adsorbate-free Rh(111), loss peak (mostly the O-C stretch of CH3 bonded to O) in the infrared difference spectrum (after less before, reacting groups only, field normal to the surface, 20 cm-1 line width) of the step OMe* + H* → MeOH (earlier: MeOH dissociates at a bond to H), 1.0 nm² cell; r2SCAN+rVV10 (remark: not checked against measurements; the product may have lower forms); infrared intensity lost (per cell, as that of one line of the same height): 58 km/mol
orthorhombic (Pca2_1) ZrO2(001) ferroelectric capacitor with Ti-terminated TiN(111) electrodes at zero bias, 8 cation planes thick, rock-salt TiN strained to fit the film, abrupt single-domain model, polarization counted from cubic fluorite, with 1/2 O removed for each outermost cation at its top interface, at the top electrode; r2SCAN+rVV10 (remark: this method missed its lab check; a band edge is near the Fermi level in r2SCAN+rVV10, so carriers may spill into the film; includes any change in the interface's bonding); effective screening length: 0.057 Å